DFT results

* Mo(CH3)Cl2(a) → Mo(CH3)Cl(a) + Cl(a) on the Mo(110) facet: RPBE//rev-vdW-DF2 (remark: the top lies below the separated reactants or products) activation barrier from the adsorbed reactant -0.03 eV